trigonal NbMo₃S₇Se (P3m1), Sb-for-S substitution (Sb_S) (site 6 of 7), substituted fraction x = 1/21 by DFT-LDA (remark: doubtful: it includes the strain energy of another functional's geometry) → substitution energy 2.1 eV
Ti6IrAu (Pm-3), Li substituting for Au, 1 in 4 by PET-OMAD-S (machine-learned potential) → substitution energy 2.9 eV
orthorhombic YSc₂N₃ (Cmcm), O-for-N substitution (O_N) (next to 5 Sc and 1 Y), substituted fraction x = 1/12 by SevenNet-l3i5 (machine-learned potential) → substitution energy -3.1 eV
monoclinic lithium iron nitride (C2/c), Cu-for-Li substitution (Cu_Li) (next to 2 Fe, 4 Li and 4 N), substituted fraction x = 1/12 by MACE-MPA-0 (machine-learned potential) → substitution energy 1.6 eV
monoclinic MgMnO₂ (C2/m), Fe-for-Mn substitution (Fe_Mn), substituted fraction x = 1/8 by r²SCAN → substitution energy 1.3 eV
trigonal ordered In₀.₅Al₀.₅P₀.₅As₀.₅ (P3m1), Ga-for-Al substitution (Ga_Al) (site 1 of 3), substituted fraction x = 1/9 by r²SCAN → substitution energy 0.4 eV
cubic Rb₂SbCl₆ (Fm3̄m), Br-for-Cl substitution (Br_Cl), substituted fraction x = 1/24 by GGA-PBEsol → substitution energy 0.2 eV
Nb₂CAs MAX phase, Ge-for-As substitution (Ge_As), substituted fraction x = 1/8 by MACE-MPA-0 (machine-learned potential) → substitution energy 0.4 eV